## La11LuRu36Si23C (Amm2)
r2SCAN results
atomic volume: 16.5 Å^3/atom